First-principles data

At the GFN1-xTB (tight binding) level, InGa3Al2P6 [P3m1] shows a bulk modulus K of 71 GPa.